Simulation summary

DFT (r2SCAN) gives CoPt7 in Fm-3m, cubic a lattice parameter along the a axis of 7.820 Å.
DFT (PBEsol) predicts that a neutral silicon vacancy (V_Si) (site 2 of 6) in SnSi6C in P3m1, trigonal (32-atom cell, from the pure elements) (remark: doubtful) has an E_form of 2.3 eV.